According to r2SCAN+D3(BJ), neutral Va_Cu in Sc4PdCu2Ga [R-3m] (relative to the pure elements, supercell of 32 atoms) has a defect formation energy of 1.09 eV. At the PET-OMat-S (machine-learned potential) level, Cs3RbMg4P4 [I4mm] shows a modulus of rigidity (Hill average) of 16.96 GPa, an E_Hill of 40.34 GPa, a highest Γ-point phonon frequency of the simulation cell of 323.6 cm-1, a mixing energy relative to CsMgP and RbMgP in the P4/nmm structure of 1.984 meV atom⁻¹, a Poisson's ratio (Voigt–Reuss–Hill average) of 0.190 and a polycrystalline longitudinal sound velocity of 3.664 km s⁻¹. According to HSE03+SOC, a RhNiAl2(110) slab [Fm-3m] (8.3 Å thick film) has a vacuum work function of 4.95 eV. At the DD-r2SCANH level, Bi substituting for In (site 3 of 3) in In7Te10 [R32] (1 in 14) shows a calculated max. energy gap near E_F of 1.928 eV and a calculated energy gap between occupied and unoccupied states of 1.928 eV. According to r2SCAN+SOC, the (101) surface of SrRhGa [P4/nmm] (15.0 Å film) has a density of states within about 0.2 eV of the Fermi energy of 0.514 states/eV per atom. According to r2SCAN, N_O (site 7 of 8) in SiO2 [P1] (1 of 16 replaced) has a net magnetic moment of the simulation cell (spin only) of 1 Bohr magnetons and a maximum site-projected spin moment of 0.582 Bohr magnetons. According to HSE06, an Y2IrGe(010) slab [P2_1/m] (8.2 Å thick film) has a vacuum work function of 3.60 eV. According to LDA, the (100) surface of In2PAs [Pmn21] (8.5 Å film) has a conduction band minimum below the vacuum level of 4.21 eV. According to r2SCAN, C_N (site 1 of 7) in Ta3Nb4N7 [Amm2] (C doping level: 14.3%) has a density of states within about 0.4 eV of the Fermi energy of 0.259 states/eV per atom. At the WC level, As_Se in MgZnSeTe [R3m] (1 of 7 replaced) (remark: doubtful: it includes the strain energy of another functional's geometry) shows a substitutional energy of 2.62 eV. According to r2SCAN+rVV10+SOC, Nb3S4 [P6_3/m] has a density of states within about 0.4 eV of the Fermi energy of 0.410 states/eV per atom. According to HSE06, Pd substituting for Ag (site 2 of 5) in SrLaAg10 [Pmmm] (1 in 20) has a density of states within about 0.4 eV of the Fermi energy of 0.403 states/eV per atom.